DFT results

MgZrRh(001) surface [Pnma, #62], 4.1 Å film / r2SCAN / nearest-neighbor distance averaged over all atoms: 2.482 angstrom / film thickness t from the outermost nuclear positions: 2.998 angstrom / shortest interatomic distance: 2.321 angstrom
NaAlF4 [Cmcm], (110) surface, 3.5 Å film / r2SCAN / nearest-neighbor distance averaged over all atoms: 1.821 angstrom / film thickness t from the outermost nuclear positions: 3.634 angstrom / shortest interatomic distance: 1.682 angstrom
CsNa₂F₃(010) surface [Immm, #71], 4.6 Å film / HSE06 / nearest-neighbor distance averaged over all atoms: 2.327 angstrom / film thickness t from the outermost nuclear positions: 2.404 angstrom / shortest interatomic distance: 2.189 angstrom
FePt₃Cu₂(010) surface [Cmmm, #65], 11.7 Å film / PBEsol / nearest-neighbor distance averaged over all atoms: 2.594 angstrom / film thickness t from the outermost nuclear positions: 9.673 angstrom / shortest interatomic distance: 2.575 angstrom